r2SCAN+rVV10 gives AlAgP2S6 [C2] an area-normalized exfoliation energy of 16.7 meV Å⁻², an exfoliation energy per atom of 52 meV atom⁻¹, an ionisation energy I of the free-standing layer of 6.09 eV and a single-layer electron affinity of 3.59 eV.
r2SCAN+U predicts that double perovskite NbCoSr2O6 (111) [Fm-3m] (terminated by a half layer of Co, with SrO3 beneath) has a Δz of surface Co (positive away from the slab center) of -0.39 Å.
DD-RSH-CAM gives a H interstitial in lithium hexafluorohafnate [P-31m] a (+/−) charge transition level above the VBM of 9.73 eV and a (+/−) charge transition level below the CBM of 4.39 eV.
HSE06 gives Hf on In's site next to a vacancy of O in bixbyite In2O3 [Ia-3] a binding energy of the complex (isolated defects minus complex) for Fermi level at the host's own trapped hole's level of -1.02 eV, a binding energy of the complex (isolated defects minus complex) for E_F = E_v + E_g/2 of -1.02 eV, a binding energy of the complex (isolated defects minus complex) for n-type limit, E_F = E_c of -0.59 eV and a binding energy of the complex (isolated defects minus complex) for neutral pair from neutral constituents of -0.59 eV.
r2SCAN+rVV10 gives a neutral Tl vacancy in Tl5Nb2S4Cl9 [Immm] (site 2a at 0 0 0, Tl-rich) a defect formation enthalpy ΔH_f of 1.61 eV.
r²SCAN predicts that Ga2Rh2CoMnTi2 (001) [P-4m2] (TiGa-terminated, with CoRh beneath) has an electron work function of 3.92 eV.
r²SCAN gives the (001) surface of Ti3P-type La3Ge [P42/n] (ending in 2 La over La, La, LaGe, LaGe, La, La, 2 La and Ge and, on the other side, ending in LaGe over La) an avg. surface energy γ_s of 0.87 J/m^2 and a mean tensile surface stress averaged over in-plane directions of 0.7 N/m.
r2SCAN+rVV10 predicts that the (001) surface of Cs3NpO2Cl4 [C2/c] (ending in half a plane of Cs over CsOCl, from the bulk band edges) has an IP of 3.93 eV.